Cd5S2Te3 (Imm2) by DFT (LDA) (remark: doubtful: it includes the strain energy of another functional's geometry) => enthalpy of formation -0.45 eV atom⁻¹
TiV5 (P2/m, no. 10) by PET-OMAD-S (machine-learned potential) => bulk modulus K 150 GPa
YPd2Al3 (P6/mmm, no. 191) by v2-sregTM => density of states within about 0.4 eV of the Fermi energy 0.418 states/eV per atom
Hf2NiCu3Ga2 (P3m1), (11-20) surface, 10.3 Å film by r2SCAN+rVV10 => surface energy σ 2.26 J/m^2
B3N2P (I-4m2, no. 119), (100) surface, slab thickness = 4.2 Å by rev-vdW-DF2 (remark: doubtful: it includes the strain energy of another functional's geometry) => surface energy σ 1.96 J/m^2
PtAgBi2O6 (R3) by optB86b-vdW => density of states within about 0.4 eV of the Fermi energy 0.313 states/eV per atom
In5Al3As8 (R3m, no. 160), Si_Al (site 1 of 3), 1 of 9 replaced by DFT-PBEsol (remark: doubtful: it relaxed to a cell whose proportions differ from the given one's by over 8%) => total spin moment ms of the cell 0.375 μ_B, largest atomic spin magnetic moment 0.061 μ_B
Nb6WPd (I4/mmm), Mo substituting for Nb (next to 12 Nb, 1 Pd and 1 W), 1 in 24 by DFT-HSE06 => substitutional energy -0.03 eV
ScGeTe (P4/nmm, no. 129), (100) surface, slab thickness = 17.2 Å by DFT-HSE06 => E_vac − EF 4.60 eV
Hg6SSe2Te3 (P1) by DFT-HSE06 => calculated gap between the highest occupied and lowest unoccupied levels 0.000 eV
ZrMoN2 (R-3, no. 148), Hf_Zr (site 2 of 2), 1 of 12 replaced by TM (remark: doubtful: it includes the strain energy of another functional's geometry) => substitutional energy -0.18 eV
Cd2SSe (I-42d, no. 122), (110) surface, slab thickness = 4.2 Å by vdW-DF-cx (remark: doubtful: it includes the strain energy of another functional's geometry) => surface energy σ 0.44 J/m^2